At the r2SCAN on r2SCAN+rVV10 geometries level, one CO molecule in densified amorphous SiO2 (remark: not checked against measurements; the glass is a bond-switching model) shows an activation energy for permeation, from the gas phase to the top of the easiest path through the glass (median of 5 cells) of 2.16 eV and a median migration energy Em of 5 model cells (deepest site to the peak of the lowest-barrier path across the glass) of 1.96 eV.

According to rev-vdW-DF2 on r2SCAN+rVV10 geometries, one Kr atom in organosilica glass (SiCOH) with Si:CH3 = 3:2 (model composition Si27C18O45H54) (remark: not checked against measurements; the glass is a bond-switching model; in some cells one of the path's saddles is unconfirmed, so the barrier may be too low) has an activation energy for permeation, from the gas phase to the top of the easiest path through the glass (median of 5 cells) of 0.35 eV and a median migration energy Em of 5 model cells (deepest site to the peak of the lowest-barrier path across the glass) of 0.56 eV.